First-principles data

[transition-state theory on rev-vdW-DF2//r2SCAN+rVV10 (no better than guessing on published processes)] clean Co(0001) compared with amorphous SiO2 with an OH density of 4.1 nm⁻², initial uptake of HfCl4 after the inhibitor butanal (100 Pa; a layer with a one-molecule gap in each cell wherever it stays), precursor supplied at 10 Pa (remark: this method missed its lab check on sticking probabilities; first steps on ideal surfaces, not a film's selectivity; one patch of a glass that a learned potential made; the slab has a lower form; this approach missed its lab check on selectivity; uptake on Co(0001) is rough): orders of magnitude by which uptake on Co(0001) is faster than on SiO2 at 150 °C = -13.1, orders of magnitude by which uptake on Co(0001) is faster than on SiO2 at 250 °C = -11.0, orders of magnitude by which uptake on Co(0001) is faster than on SiO2 at 350 °C = -10.2